DFT results

LDA gives Pca2₁ HfO2 with 12.5% Te on the cation sites (fully relaxed, one Hf28Te4O64 special quasirandom structure (SQS), single-domain, x_1 along the long axis and x_3 along P, with P referenced to fluorite) (remark: not checked against measurements) an elastic tensor component C11 of 389 GPa, an elastic tensor component C22 of 374 GPa, an elastic tensor component C33 of 370 GPa, an elastic tensor component C23 of 134 GPa, an elastic tensor component C13 of 131 GPa and an elastic tensor component C12 of 169 GPa.